Relaxed structures from a DFT study of these cases:
- Ti on Si's site with added H near the interface of nitrided SiO2 on the polar faces of 4H-SiC
- Ti on Si's site near the interface of nitrided SiO2 on the polar faces of 4H-SiC

They can include metastable forms and reference structures, such as a clean host or a free molecule. Learned potentials proposed many of the starting structures, and made any amorphous part.

A periodic cell (C83H4N13O62Si121Ti, charge +1), relaxed in r2SCAN:
284
Lattice="11.0972 0 0 -0.4268 11.089 0 -0.4669 -0.38 26.8402" pbc="T T T"
C 7.982 0.709 0.544
C 2.019 2.063 0.721
C 3.278 7.294 0.695
C 0.202 7.955 0.685
C 10.124 2.946 0.797
C 6.336 6.523 0.752
N 4.998 1.383 0.925
C 1.209 5.062 0.865
N 8.37 8.795 0.889
N 5.398 9.575 0.87
N 2.443 10.257 0.95
N 10.539 10.978 0.904
N 7.087 3.615 0.968
N 4.186 4.288 0.977
N 9.243 5.832 1.005
Si 7.098 10.016 1.247
Si 9.724 1.144 1.305
Si 6.675 1.909 1.341
Si 5.021 7.859 1.272
Si 1.986 8.558 1.331
Si 10.042 9.296 1.292
Si 1.57 0.331 1.36
Si 3.75 2.592 1.359
Si 0.756 3.336 1.425
Si 8.769 4.143 1.421
Si 5.835 4.784 1.428
Si 2.938 5.52 1.422
Si 8.042 7.084 1.397
Si 4.132 10.766 1.359
Si -0.165 6.256 1.457
C 9.68 1.141 3.218
C 6.704 1.864 3.235
C 4.988 7.779 3.196
C 1.985 8.505 3.237
C 10.122 9.246 3.216
C 7.123 10.035 3.182
C 1.572 0.384 3.258
C 3.706 2.595 3.265
C 0.738 3.338 3.298
C 8.822 4.097 3.292
C 5.849 4.836 3.298
C 2.876 5.57 3.292
C -0.126 6.293 3.311
C 7.973 7.065 3.275
C 4.135 10.741 3.256
Si 8.829 10.493 3.838
Si 6.274 0.149 3.868
Si 3.277 0.874 3.893
Si 0.296 1.608 3.886
Si 8.398 2.364 3.877
Si 5.424 3.098 3.887
Si 2.448 3.837 3.905
Si 10.536 4.57 3.91
Si 7.549 5.337 3.913
Si 4.577 6.07 3.899
Si 1.583 6.789 3.898
Si 9.682 7.542 3.894
Si 6.693 8.305 3.853
Si 3.707 9.01 3.857
Si 0.717 9.748 3.876
C 8.829 10.487 5.75
C 6.277 0.147 5.773
C 3.28 0.877 5.811
C 0.297 1.611 5.8
C 8.401 2.364 5.773
C 5.432 3.103 5.777
C 2.441 3.841 5.793
C 10.534 4.58 5.79
C 7.549 5.333 5.798
C 4.573 6.07 5.794
C 1.579 6.789 5.791
C 9.679 7.538 5.782
C 6.688 8.29 5.769
C 3.708 9.008 5.771
C 0.723 9.747 5.798
Si 1.576 0.378 6.417
Si 9.667 1.123 6.371
Si 6.7 1.87 6.406
Si 3.735 2.616 6.387
Si 0.721 3.358 6.383
Si 8.822 4.095 6.398
Si 5.847 4.833 6.415
Si 2.871 5.568 6.412
Si -0.138 6.31 6.402
Si 7.97 7.055 6.411
Si 4.991 7.788 6.416
Si 2.006 8.503 6.401
Si 10.101 9.253 6.389
Si 7.123 10.004 6.401
Si 4.152 10.732 6.391
C 9.65 1.132 8.248
C 6.693 1.875 8.303
C 3.757 2.626 8.262
C 0.708 3.377 8.26
C 8.818 4.1 8.276
C 5.846 4.833 8.309
C 2.872 5.56 8.299
C -0.144 6.322 8.285
C 7.971 7.048 8.31
C 4.989 7.783 8.317
C 2.002 8.48 8.296
C 10.096 9.238 8.279
C 7.129 10.001 8.304
C 4.172 10.733 8.287
C 1.577 0.374 8.422
Si 2.056 2.234 8.83
Si 7.957 0.642 8.941
Si 4.995 1.377 8.941
Si 10.078 2.856 8.864
Si 7.123 3.604 8.939
Si 1.151 5.123 8.9
Si 9.257 5.815 8.936
Si 8.394 8.763 8.949
Si 2.537 10.135 8.904
Si 10.402 10.951 8.884
Si 4.154 4.344 8.959
Si 6.269 6.552 8.952
Si 3.293 7.264 8.968
Si 0.283 8.025 8.95
Si 5.438 9.493 8.958
Ti 1.589 0.398 10.583
C 2.081 2.274 10.681
C 10.076 2.853 10.715
C 10.81 -0.13 10.779
C 7.958 0.654 10.84
C 4.976 1.376 10.841
C 7.129 3.609 10.835
C 1.146 5.141 10.765
C 9.262 5.814 10.839
C 6.27 6.554 10.848
C 8.405 8.769 10.846
C 2.544 10.119 10.814
C 4.16 4.343 10.871
C 3.279 7.256 10.877
C 0.275 8.036 10.861
C 5.434 9.491 10.862
Si 0.703 3.384 11.176
Si 9.674 1.172 11.45
Si 8.852 4.081 11.447
Si 6.684 1.89 11.456
Si 3.718 2.627 11.493
Si 5.866 4.839 11.495
Si 2.842 5.539 11.508
Si -0.136 6.299 11.501
Si 7.977 7.051 11.455
Si 4.984 7.758 11.511
Si 1.983 8.474 11.511
Si 10.101 9.27 11.498
Si 7.128 10.007 11.474
Si 4.167 10.732 11.491
H 1.56 0.37 12.722
C 0.736 3.312 12.901
C 9.724 1.181 13.344
C 6.676 1.895 13.326
C 7.991 7.066 13.319
C 3.677 2.613 13.406
C 8.896 4.061 13.364
C 5.899 4.842 13.406
C 2.819 5.51 13.443
C 4.962 7.733 13.432
C 1.958 8.5 13.397
C 10.117 9.323 13.41
C 7.112 10.02 13.361
C 4.126 10.724 13.386
C -0.135 6.266 13.451
C 1.573 0.43 13.829
Si 8.401 2.37 13.94
Si 2.204 3.749 13.919
Si -0.382 4.403 13.913
Si 7.654 5.339 13.944
Si 6.261 0.172 13.976
Si 0.325 1.874 13.991
Si 5.425 3.142 14.018
Si 9.667 7.588 13.985
Si 6.694 8.273 13.994
Si 3.676 8.987 13.962
Si 8.807 10.563 13.967
Si 3.359 0.905 14.112
Si 4.548 5.972 14.075
Si 1.559 6.732 14.109
Si 0.703 9.716 14.178
C 0.705 3.354 15.227
H 6.706 8.269 15.474
O 8.411 2.201 15.578
O 7.94 5.449 15.558
O 3.471 8.935 15.583
O 8.587 10.75 15.602
N 6.336 0.423 15.717
O 3.697 0.992 15.716
O 4.547 5.689 15.713
N 9.499 7.767 15.696
N 5.409 3.126 15.775
N 1.626 6.769 15.887
N 0.732 9.381 15.898
Si 7.958 0.764 16.222
H 0.679 3.352 16.315
Si 2.139 8.398 16.347
Si 5.122 1.494 16.35
Si 8.978 6.309 16.458
O 10.345 5.427 16.718
Si 5.015 4.512 16.758
Si -0.637 8.744 16.761
Si 0.603 6.225 17.21
O 6.119 5.187 17.739
O 7.946 0.881 17.798
O 3.911 3.933 17.838
O 8.224 6.77 17.777
O 0.017 7.646 17.771
O 2.619 8.352 17.863
O 9.735 9.663 17.873
O 4.986 1.559 17.964
O 1.159 5.624 18.63
Si 6.873 6.36 18.554
O 5.96 7.69 18.703
O 0.298 0.629 18.822
Si 4.013 2.603 18.779
O 2.547 1.954 18.953
Si 10.012 10.469 19.246
Si 7.63 0.401 19.305
O 6.043 10.349 19.34
Si 2.483 8.826 19.391
O 2.077 10.389 19.358
Si 1.741 0.715 19.562
O 9.018 -0.209 19.826
Si 5.549 8.847 19.763
O 7.432 5.819 19.961
Si 0.685 6.356 20.047
O 3.961 8.78 20.031
O 10.144 6.213 20.134
O 1.443 7.812 20.122
O 7.401 1.75 20.157
O 4.61 2.85 20.248
O -0.373 9.799 20.577
Si 8.804 5.527 20.773
O 8.924 3.9 20.885
O 1.441 0.847 21.163
O 6.253 8.449 21.155
Si 7.914 2.719 21.364
O 1.193 5.624 21.407
Si 5.122 2.633 21.764
Si 0.219 10.672 21.836
O 6.545 3.392 21.933
O 5.422 1.082 22.155
O 8.574 6.152 22.235
O 7.6 10.433 22.176
O 8.651 1.843 22.514
Si 6.61 9.212 22.517
O 10.537 0.06 22.776
O 3.98 3.129 22.778
O 1.265 9.902 22.807
Si 8.98 0.335 23.009
Si 1.291 5.778 23.008
O 5.302 9.813 23.245
O 2.348 6.921 23.445
Si 5.274 0.241 23.531
Si 7.723 6.62 23.504
O 7.333 8.174 23.479
O 1.822 4.376 23.585
O 6.387 5.716 23.666
O -0.102 6.138 23.734
O 3.716 0.228 23.884
Si 3.181 3.668 24.061
Si 2.034 10.358 24.166
O 8.637 0.02 24.58
O 4.583 7.325 24.716
O 6.141 0.868 24.773
O 4.196 4.688 24.804
Si 5.293 5.869 24.832
O 8.626 6.533 24.823
Si 2.985 7.526 24.793
O 2.564 9.059 24.945
O 1.501 0.131 25.135
O 2.651 2.535 25.09
Si 10.121 6.057 25.092
O -0.057 2.161 25.209
O 8.263 2.378 25.351
Si 7.601 0.872 25.504
O 9.985 4.475 25.465
Si 1.419 1.653 25.68
Si 9.731 2.917 25.814
O 2.511 6.703 26.123
O -0.293 7.153 26.119
O 6.138 5.868 26.207
H 0.787 4.682 26.615

A periodic cell (C83H4N13O62Si121Ti, charge +1), relaxed in r2SCAN:
284
Lattice="11.0972 0 0 -0.4268 11.089 0 -0.4669 -0.38 26.8402" pbc="T T T"
C 7.981 0.705 0.537
C 2.02 2.061 0.711
C 6.337 6.519 0.746
C 3.281 7.29 0.686
C 0.204 7.953 0.678
C 10.125 2.943 0.789
N 4.999 1.381 0.914
C 1.211 5.061 0.857
N 8.37 8.79 0.879
N 5.401 9.57 0.858
N 2.445 10.253 0.936
N 10.538 10.974 0.891
N 7.088 3.612 0.962
N 4.187 4.288 0.966
N 9.246 5.828 0.999
Si 7.098 10.012 1.239
Si 1.571 0.328 1.349
Si 9.723 1.139 1.295
Si 6.675 1.906 1.335
Si 3.751 2.592 1.349
Si 5.023 7.856 1.265
Si 1.989 8.554 1.32
Si 10.041 9.293 1.281
Si 4.134 10.762 1.347
Si 0.759 3.335 1.414
Si 8.771 4.139 1.415
Si 5.836 4.781 1.422
Si 2.94 5.518 1.416
Si 8.044 7.08 1.391
Si -0.162 6.253 1.453
C 1.573 0.381 3.243
C 9.678 1.137 3.204
C 6.704 1.861 3.231
C 4.989 7.776 3.188
C 1.988 8.5 3.222
C 10.12 9.242 3.201
C 7.123 10.032 3.176
C 4.138 10.737 3.239
C 3.708 2.595 3.25
C 0.741 3.337 3.284
C 8.825 4.091 3.286
C 5.85 4.832 3.292
C 2.878 5.566 3.287
C -0.124 6.29 3.308
C 7.975 7.061 3.27
Si 6.693 8.301 3.844
Si 3.707 9.01 3.848
Si 8.832 10.49 3.828
Si 6.271 0.145 3.861
Si 3.284 0.873 3.875
Si 0.295 1.608 3.868
Si 8.4 2.358 3.871
Si 5.422 3.094 3.883
Si 2.449 3.833 3.9
Si 10.54 4.563 3.904
Si 7.55 5.331 3.905
Si 4.578 6.067 3.893
Si 1.587 6.788 3.893
Si 9.685 7.541 3.887
Si 0.717 9.741 3.857
C 8.83 10.483 5.744
C 6.27 0.144 5.769
C 3.288 0.878 5.774
C 0.294 1.611 5.765
C 8.403 2.357 5.769
C 5.429 3.099 5.776
C 2.443 3.838 5.788
C 10.54 4.571 5.786
C 7.55 5.325 5.79
C 4.575 6.068 5.788
C 1.584 6.793 5.788
C 9.682 7.537 5.781
C 6.688 8.286 5.761
C 3.709 9.009 5.763
C 0.722 9.739 5.764
Si 1.581 0.377 6.372
Si 9.68 1.12 6.364
Si 6.7 1.865 6.4
Si 3.728 2.606 6.391
Si 0.729 3.341 6.386
Si 8.826 4.087 6.389
Si 5.846 4.827 6.408
Si 2.872 5.566 6.405
Si -0.133 6.301 6.385
Si 7.969 7.048 6.392
Si 4.989 7.788 6.407
Si 2.009 8.515 6.396
Si 10.111 9.258 6.38
Si 7.118 10.005 6.382
Si 4.138 10.734 6.396
C 9.674 1.12 8.248
C 1.587 0.376 8.264
C 6.7 1.868 8.3
C 3.738 2.611 8.272
C 0.726 3.345 8.271
C 8.821 4.093 8.27
C 5.843 4.826 8.305
C 2.873 5.567 8.294
C -0.138 6.302 8.269
C 7.969 7.039 8.293
C 4.987 7.784 8.312
C 2.011 8.516 8.301
C 10.111 9.257 8.302
C 7.112 10.005 8.287
C 4.137 10.734 8.303
Si -0.127 -0.073 8.862
Si 7.977 0.638 8.923
Si 4.992 1.373 8.933
Si 2.037 2.106 8.852
Si 10.088 2.847 8.854
Si 7.124 3.598 8.928
Si 4.141 4.331 8.943
Si 1.161 5.094 8.883
Si 9.261 5.806 8.916
Si 6.262 6.547 8.938
Si 0.314 8.001 8.889
Si 8.368 8.764 8.88
Si 5.41 9.503 8.947
Si 2.434 10.239 8.937
Si 3.286 7.283 8.957
C 2.069 2.162 10.691
C 10.082 2.839 10.713
C 10.896 -0.1 10.755
C 7.971 0.642 10.833
C 4.988 1.374 10.839
C 7.133 3.604 10.829
C 1.156 5.119 10.754
C 9.266 5.806 10.827
C 6.27 6.55 10.842
C 0.294 8.001 10.825
C 8.364 8.759 10.803
C 2.468 10.192 10.84
C 4.151 4.341 10.861
C 3.271 7.275 10.877
C 5.421 9.492 10.861
Si 10.085 9.242 11.024
Si 0.727 3.35 11.154
Si 9.677 1.158 11.443
Si 8.858 4.068 11.435
Si 7.979 7.03 11.444
Si 6.69 1.886 11.451
Si 3.715 2.618 11.473
Si 5.864 4.83 11.485
Si 2.842 5.544 11.498
Si -0.131 6.269 11.488
Si 4.984 7.758 11.505
Si 1.986 8.505 11.518
Si 7.114 10.019 11.476
Si 4.15 10.736 11.488
Ti 1.585 0.437 11.576
H 10.427 9.787 12.679
C 0.745 3.3 12.885
C 6.685 1.893 13.322
C 8.013 7.074 13.309
C 9.729 1.171 13.354
C 3.688 2.611 13.394
C 8.905 4.059 13.355
C 5.909 4.842 13.399
C 2.826 5.508 13.434
C -0.12 6.258 13.438
C 4.974 7.729 13.425
C 1.956 8.501 13.419
C 7.122 10.019 13.37
C 4.134 10.719 13.392
C 1.59 0.419 13.729
C 10.14 9.36 13.657
Si 8.404 2.375 13.938
Si 2.216 3.744 13.904
Si -0.372 4.384 13.9
Si 7.667 5.338 13.936
Si 6.258 0.176 13.981
Si 0.361 1.843 13.976
Si 5.428 3.141 14.012
Si 9.693 7.565 13.993
Si 6.704 8.269 13.991
Si 3.692 8.98 13.967
Si 8.777 10.596 14.047
Si 3.342 0.9 14.093
Si 4.555 5.969 14.068
Si 1.571 6.727 14.115
Si 0.789 9.765 14.281
C 0.727 3.347 15.211
O 7.959 5.459 15.547
H 6.725 8.255 15.471
O 8.396 2.231 15.579
O 3.511 8.894 15.592
N 6.315 0.441 15.72
O 3.673 0.996 15.704
O 4.549 5.695 15.706
N 9.546 7.756 15.706
O 8.539 10.785 15.663
N 5.394 3.131 15.769
N 1.637 6.744 15.895
N 0.813 9.379 15.981
Si 7.917 0.815 16.25
Si 5.091 1.502 16.343
H 0.707 3.34 16.3
Si 2.196 8.353 16.381
Si 8.994 6.304 16.465
O 10.352 5.41 16.732
Si 5.008 4.517 16.755
Si -0.586 8.726 16.786
Si 0.618 6.196 17.223
O 6.117 5.193 17.731
O 7.9 0.947 17.822
O 3.904 3.938 17.836
O 8.22 6.778 17.768
O 0.043 7.617 17.794
O 2.688 8.269 17.891
O 9.758 9.645 17.875
O 4.969 1.563 17.956
O 1.171 5.593 18.642
Si 6.871 6.365 18.55
O 5.954 7.693 18.706
O 0.292 0.626 18.83
Si 4.005 2.606 18.778
O 2.547 1.94 18.949
Si 10.011 10.461 19.246
Si 7.616 0.411 19.317
O 2.062 10.354 19.303
O 6.031 10.357 19.339
Si 2.499 8.8 19.399
Si 1.749 0.69 19.548
O 9.006 -0.221 19.797
Si 5.552 8.851 19.771
O 7.437 5.817 19.951
O 10.149 6.201 20.131
Si 0.692 6.337 20.053
O 1.452 7.794 20.131
O 3.966 8.793 20.066
O 7.397 1.744 20.192
O 4.61 2.856 20.242
O -0.383 9.791 20.58
Si 8.805 5.529 20.773
O 8.917 3.903 20.9
O 6.281 8.454 21.149
O 1.476 0.811 21.153
Si 7.908 2.726 21.388
O 1.194 5.604 21.412
Si 5.113 2.636 21.762
Si 0.224 10.661 21.836
O 6.534 3.398 21.945
O 5.412 1.085 22.15
O 8.573 6.171 22.227
O 7.615 10.442 22.173
O 8.651 1.855 22.537
Si 6.626 9.22 22.515
O 10.547 0.082 22.765
O 3.961 3.131 22.764
O 1.256 9.883 22.814
Si 8.99 0.344 23.015
Si 1.289 5.773 23.012
O 5.309 9.815 23.229
O 2.347 6.918 23.439
Si 5.272 0.239 23.524
Si 7.726 6.629 23.502
O 7.343 8.185 23.483
O 1.816 4.376 23.604
O 6.391 5.724 23.657
O -0.107 6.139 23.727
O 3.715 0.215 23.876
Si 3.18 3.665 24.061
Si 2.032 10.348 24.167
O 8.644 0.017 24.582
O 4.585 7.322 24.705
O 6.144 0.863 24.763
O 4.205 4.681 24.794
Si 5.296 5.868 24.825
O 8.626 6.531 24.822
Si 2.986 7.519 24.788
O 2.565 9.052 24.947
O 1.499 0.126 25.128
O 2.657 2.525 25.084
Si 10.12 6.054 25.089
O -0.056 2.159 25.2
O 8.261 2.375 25.346
Si 7.601 0.868 25.501
O 9.984 4.471 25.456
Si 1.419 1.65 25.674
Si 9.731 2.913 25.807
O 2.517 6.69 26.114
O -0.289 7.148 26.112
O 6.14 5.867 26.2
H 0.79 4.687 26.607

A periodic cell (C83H4N13O62Si121Ti, charge +1), relaxed in r2SCAN:
284
Lattice="11.0972 0 0 -0.4268 11.089 0 -0.4669 -0.38 26.8402" pbc="T T T"
C 7.988 0.706 0.543
C 2.027 2.063 0.714
C 3.287 7.293 0.69
C 0.21 7.953 0.684
C 10.131 2.944 0.795
C 6.344 6.52 0.751
N 5.008 1.383 0.923
C 1.217 5.063 0.864
N 8.378 8.792 0.887
N 5.409 9.572 0.866
N 2.452 10.255 0.943
N 10.546 10.976 0.899
N 7.097 3.613 0.969
N 4.195 4.289 0.972
N 9.252 5.829 1.008
Si 7.107 10.014 1.247
Si 9.731 1.14 1.302
Si 6.685 1.907 1.343
Si 5.03 7.858 1.271
Si 1.996 8.556 1.326
Si 10.049 9.294 1.29
Si 1.579 0.33 1.355
Si 3.759 2.593 1.354
Si 0.765 3.336 1.42
Si 8.778 4.139 1.424
Si 5.844 4.783 1.428
Si 2.946 5.52 1.419
Si 8.052 7.082 1.399
Si 4.142 10.763 1.354
Si -0.157 6.255 1.461
C 9.687 1.138 3.214
C 6.715 1.861 3.239
C 4.996 7.778 3.194
C 1.994 8.503 3.229
C 10.128 9.246 3.212
C 7.133 10.033 3.184
C 4.146 10.738 3.247
C 1.58 0.383 3.251
C 3.716 2.596 3.256
C 0.747 3.339 3.292
C 8.833 4.092 3.297
C 5.859 4.835 3.297
C 2.885 5.569 3.29
C -0.118 6.294 3.316
C 7.984 7.063 3.279
Si 8.841 10.492 3.84
Si 6.281 0.145 3.868
Si 3.29 0.874 3.882
Si 0.302 1.609 3.878
Si 8.412 2.357 3.884
Si 5.432 3.096 3.886
Si 2.456 3.835 3.902
Si 10.548 4.568 3.912
Si 7.559 5.334 3.913
Si 4.586 6.068 3.896
Si 1.593 6.791 3.899
Si 9.693 7.546 3.901
Si 6.701 8.303 3.852
Si 3.714 9.01 3.854
Si 0.724 9.744 3.868
C 6.283 0.144 5.774
C 3.295 0.878 5.785
C 0.304 1.612 5.781
C 8.419 2.354 5.788
C 5.442 3.101 5.777
C 2.45 3.84 5.79
C 10.547 4.578 5.795
C 7.56 5.331 5.798
C 4.582 6.068 5.79
C 1.589 6.794 5.794
C 9.691 7.548 5.798
C 6.697 8.288 5.768
C 3.714 9.008 5.768
C 0.73 9.743 5.778
C 8.84 10.486 5.758
Si 1.588 0.378 6.388
Si 9.696 1.113 6.39
Si 6.71 1.865 6.404
Si 3.739 2.61 6.386
Si 0.735 3.348 6.388
Si 8.835 4.092 6.397
Si 5.856 4.83 6.409
Si 2.878 5.568 6.405
Si -0.126 6.311 6.402
Si 7.979 7.056 6.409
Si 4.996 7.788 6.409
Si 2.012 8.513 6.407
Si 10.121 9.269 6.407
Si 7.13 10.002 6.396
Si 4.151 10.733 6.394
C 1.602 0.379 8.303
C 9.698 1.106 8.297
C 6.71 1.869 8.3
C 3.753 2.617 8.263
C 0.729 3.354 8.271
C 8.826 4.096 8.275
C 5.852 4.829 8.304
C 2.878 5.566 8.293
C -0.135 6.318 8.285
C 7.982 7.051 8.308
C 4.993 7.781 8.309
C 2.007 8.509 8.311
C 10.125 9.276 8.332
C 7.13 9.998 8.3
C 4.155 10.733 8.294
Si 2.053 2.131 8.838
Si -0.098 -0.092 8.91
Si 7.975 0.631 8.928
Si 5 1.373 8.924
Si 10.092 2.855 8.859
Si 7.13 3.6 8.93
Si 4.151 4.336 8.938
Si 1.162 5.108 8.885
Si 9.266 5.812 8.928
Si 6.272 6.551 8.94
Si 0.297 8.022 8.947
Si 8.404 8.773 8.937
Si 5.425 9.496 8.94
Si 2.464 10.221 8.924
Si 3.29 7.279 8.953
C 2.086 2.22 10.666
C 10.074 2.849 10.712
C 7.938 0.637 10.828
C 4.978 1.371 10.83
C 7.13 3.601 10.831
C 1.153 5.126 10.753
C 9.263 5.807 10.836
C 6.266 6.543 10.841
C 8.381 8.756 10.834
C 5.425 9.476 10.848
C 2.512 10.151 10.81
C 10.864 -0.125 10.904
C 4.158 4.347 10.856
C 3.276 7.259 10.866
C 0.274 8.017 10.86
Si 0.718 3.367 11.151
Si 9.596 1.204 11.444
Si 8.85 4.077 11.445
Si 7.967 7.031 11.449
Ti 1.749 0.474 11.484
Si 6.674 1.886 11.451
Si 3.73 2.638 11.467
Si 5.864 4.83 11.487
Si 2.84 5.539 11.497
Si -0.132 6.276 11.499
Si 4.979 7.746 11.502
Si 1.984 8.474 11.502
Si 10.056 9.18 11.494
Si 7.11 9.993 11.469
Si 4.175 10.719 11.473
H 0.074 -0.023 11.971
C 0.731 3.306 12.877
C 9.702 1.171 13.336
C 6.671 1.884 13.32
C 7.985 7.051 13.313
C 3.675 2.601 13.382
C 8.891 4.048 13.363
C 5.894 4.829 13.4
C 2.816 5.496 13.433
C -0.137 6.246 13.45
C 4.958 7.719 13.423
C 1.958 8.479 13.383
C 10.098 9.296 13.398
C 7.098 10.004 13.353
C 4.127 10.71 13.368
C 1.569 0.403 13.62
Si 0.345 1.837 13.935
Si 8.389 2.362 13.946
Si 2.203 3.733 13.9
Si -0.384 4.379 13.905
Si 7.65 5.325 13.943
Si 3.674 8.975 13.948
Si 6.249 0.16 13.969
Si 5.416 3.128 14.009
Si 9.662 7.566 13.985
Si 6.686 8.257 13.988
Si 8.786 10.545 13.96
Si 3.329 0.881 14.06
Si 4.543 5.958 14.069
Si 1.559 6.721 14.102
Si 0.71 9.721 14.119
C 0.718 3.316 15.202
H 6.699 8.255 15.468
O 8.39 2.191 15.581
O 7.942 5.439 15.554
O 3.472 8.934 15.568
O 8.562 10.74 15.592
N 6.31 0.41 15.707
O 3.658 0.972 15.67
O 4.543 5.678 15.706
N 9.49 7.76 15.69
N 5.381 3.109 15.764
N 1.628 6.773 15.877
N 0.724 9.391 15.852
Si 7.931 0.752 16.219
Si 5.078 1.473 16.327
H 0.698 3.296 16.29
Si 2.13 8.412 16.325
Si 8.98 6.3 16.456
O 10.354 5.424 16.705
Si -0.636 8.752 16.734
Si 5.006 4.5 16.753
Si 0.607 6.231 17.2
O 6.118 5.174 17.727
O 0.02 7.656 17.746
O 7.922 0.864 17.793
O 3.906 3.927 17.836
O 8.225 6.755 17.776
O 2.599 8.388 17.844
O 4.936 1.532 17.939
O 9.742 9.669 17.851
Si 6.872 6.344 18.55
O 1.159 5.632 18.62
O 5.961 7.676 18.7
O 0.29 0.628 18.82
Si 3.998 2.593 18.773
O 2.524 1.968 18.962
Si 10.01 10.462 19.235
Si 7.622 0.384 19.303
O 6.031 10.337 19.339
Si 2.473 8.835 19.381
O 2.079 10.402 19.372
Si 1.728 0.721 19.57
O 9.009 -0.234 19.811
Si 5.541 8.832 19.759
O 7.43 5.801 19.955
Si 0.682 6.357 20.041
O 3.952 8.764 20.014
O 10.141 6.205 20.122
O 1.432 7.817 20.105
O 7.405 1.737 20.152
O 4.618 2.827 20.234
O -0.375 9.796 20.568
Si 8.805 5.516 20.768
O 8.927 3.889 20.881
O 1.42 0.851 21.168
O 6.238 8.438 21.155
Si 7.916 2.709 21.359
O 1.193 5.63 21.4
Si 5.124 2.623 21.755
Si 0.211 10.665 21.834
O 6.545 3.386 21.921
O 5.428 1.075 22.154
O 8.576 6.147 22.228
O 7.592 10.424 22.167
O 8.649 1.833 22.51
Si 6.604 9.203 22.515
O 10.527 0.041 22.776
O 3.98 3.125 22.762
O 1.264 9.898 22.801
Si 8.972 0.323 23.006
Si 1.295 5.777 23.003
O 5.301 9.808 23.248
O 2.352 6.919 23.44
Si 5.274 0.237 23.531
Si 7.728 6.613 23.5
O 7.334 8.166 23.472
O 1.827 4.374 23.574
O 6.395 5.706 23.664
O -0.098 6.135 23.732
O 3.715 0.226 23.875
Si 3.185 3.664 24.05
Si 2.035 10.354 24.16
O 8.627 0.008 24.575
O 4.59 7.319 24.706
O 6.139 0.867 24.773
O 4.202 4.68 24.794
Si 5.298 5.862 24.829
O 8.633 6.531 24.818
Si 2.992 7.523 24.787
O 2.571 9.057 24.936
O 1.502 0.127 25.128
O 2.654 2.53 25.078
Si 10.126 6.054 25.091
O -0.053 2.158 25.205
O 8.268 2.37 25.347
Si 7.601 0.867 25.505
O 9.987 4.471 25.462
Si 1.423 1.651 25.675
Si 9.735 2.913 25.812
O 2.521 6.7 26.117
O -0.287 7.149 26.118
O 6.141 5.864 26.206
H 0.792 4.688 26.613
